Within transition-state theory on rev-vdW-DF2//r2SCAN+rVV10, Mo(CO)6 adsorbed on a full inhibitor layer of acetic acid (bound by AcOH + OH* → C2H3O2* + H2O; 3.4 per nm²) on amorphous SiO2 with 4.1 OH per nm² (1.45 nm² cell, gas at 10 Pa) (remark: not checked against measurements; one patch of a glass that a learned potential made; the slab has a lower form; with estimated vibrations) is found to have a log10 of the equilibrium fractional coverage by the intact molecule, ignoring reactions (250 °C) of -8.1.